Within PBEsol+D3(BJ), Ag₄Sn (space group #12) (remark: doubtful: it includes the strain energy of another functional's geometry) is found to have a formation energy of 0.0 eV/atom. In4AlP4Sb (space group Imm2) was studied in GAM, where its formation energy equals 0.0 eV/atom.